DFT results

gas-phase reaction AsCl2(OMe) → AsCl2 + OMe; a collision-limit estimate on PBE0-D3(BJ) (remark: not checked against measurements); log10 of an upper bound on the high-pressure rate constant in s⁻¹ (200 °C): -13.3; log10 of an upper bound on the high-pressure rate constant in s⁻¹ (300 °C): -7.7; log10 of an upper bound on the high-pressure rate constant in s⁻¹ (400 °C): -3.8
gas-phase reaction TiEt2 → TiEt + Et; a collision-limit estimate on r2SCAN-D4//PBE0-D3(BJ) (remark: not checked against measurements; a ground state's spin is unsure); log10 of an upper bound on the high-pressure rate constant in s⁻¹ (200 °C): -6.5; log10 of an upper bound on the high-pressure rate constant in s⁻¹ (300 °C): -2.0; log10 of an upper bound on the high-pressure rate constant in s⁻¹ (400 °C): 1.2
gas-phase reaction [In(vinyl)Cl2]2 → 2 In(vinyl)Cl2; a collision-limit estimate on PBE0-D3(BJ) (remark: not checked against measurements); log10 of an upper bound on the high-pressure rate constant in s⁻¹ (200 °C): 5.3; log10 of an upper bound on the high-pressure rate constant in s⁻¹ (300 °C): 7.7; log10 of an upper bound on the high-pressure rate constant in s⁻¹ (400 °C): 9.4
gas-phase reaction P(tBu)Cl2 → PCl2 + tBu; a collision-limit estimate on CCSD(T)//PBE0-D3(BJ) (remark: not checked against measurements); log10 of an upper bound on the high-pressure rate constant in s⁻¹ (200 °C): -10.2; log10 of an upper bound on the high-pressure rate constant in s⁻¹ (300 °C): -4.9; log10 of an upper bound on the high-pressure rate constant in s⁻¹ (400 °C): -1.2
gas-phase reaction InMe2(dmae) → InMe2 + dmae, dmae: 2-dimethylaminoethoxo; a collision-limit estimate on ωB97M(2)//PBE0-D3(BJ) (remark: not checked against measurements); log10 of an upper bound on the high-pressure rate constant in s⁻¹ (200 °C): -24.2; log10 of an upper bound on the high-pressure rate constant in s⁻¹ (300 °C): -16.4; log10 of an upper bound on the high-pressure rate constant in s⁻¹ (400 °C): -10.9
the gas-phase reaction RhI2 → RhI + I; a collision-limit estimate on ωB97M(2)//PBE0-D3(BJ) (remark: not checked against measurements; a ground state's spin is unsure; spin-orbit coupling is treated only roughly); log10 of an upper bound on the high-pressure rate constant in s⁻¹ (200 °C): -5.3; log10 of an upper bound on the high-pressure rate constant in s⁻¹ (300 °C): -1.5; log10 of an upper bound on the high-pressure rate constant in s⁻¹ (400 °C): 1.1
gas-phase reaction AlI3 → AlI2 + I; a collision-limit estimate on ωB97M-V//PBE0-D3(BJ) (remark: not checked against measurements); log10 of an upper bound on the high-pressure rate constant in s⁻¹ (200 °C): -17.6; log10 of an upper bound on the high-pressure rate constant in s⁻¹ (300 °C): -11.6; log10 of an upper bound on the high-pressure rate constant in s⁻¹ (400 °C): -7.3
gas-phase reaction GeCl2(NH2Me) → GeCl2 + MeNH2; a collision-limit estimate on r2SCAN-D4//PBE0-D3(BJ) (remark: not checked against measurements); log10 of an upper bound on the high-pressure rate constant in s⁻¹ (200 °C): 6.0; log10 of an upper bound on the high-pressure rate constant in s⁻¹ (300 °C): 8.1; log10 of an upper bound on the high-pressure rate constant in s⁻¹ (400 °C): 9.5
gas-phase reaction Ga(NHtBu)3 → Ga(NHtBu)2 + NHtBu; a collision-limit estimate on ωB97M(2)//PBE0-D3(BJ) (remark: not checked against measurements); log10 of an upper bound on the high-pressure rate constant in s⁻¹ (200 °C): -17.8; log10 of an upper bound on the high-pressure rate constant in s⁻¹ (300 °C): -11.0; log10 of an upper bound on the high-pressure rate constant in s⁻¹ (400 °C): -6.3
gas-phase reaction SiF3(NiPr2) → SiF3 + NiPr2; a collision-limit estimate on CCSD(T)//PBE0-D3(BJ) (remark: not checked against measurements); log10 of an upper bound on the high-pressure rate constant in s⁻¹ (200 °C): -28.8; log10 of an upper bound on the high-pressure rate constant in s⁻¹ (300 °C): -20.3; log10 of an upper bound on the high-pressure rate constant in s⁻¹ (400 °C): -14.4
gas-phase reaction AlH3(NEtMe2) → AlH2(NEtMe2) + H; a collision-limit estimate on r2SCAN-D4//PBE0-D3(BJ) (remark: not checked against measurements); log10 of an upper bound on the high-pressure rate constant in s⁻¹ (200 °C): -22.0; log10 of an upper bound on the high-pressure rate constant in s⁻¹ (300 °C): -15.2; log10 of an upper bound on the high-pressure rate constant in s⁻¹ (400 °C): -10.4
gas-phase reaction NiCl2(py) → NiCl2 + pyridine, py: pyridine; a collision-limit estimate on ωB97M-V//PBE0-D3(BJ) (remark: not checked against measurements); log10 of an upper bound on the high-pressure rate constant in s⁻¹ (200 °C): 2.5; log10 of an upper bound on the high-pressure rate constant in s⁻¹ (300 °C): 5.1; log10 of an upper bound on the high-pressure rate constant in s⁻¹ (400 °C): 6.9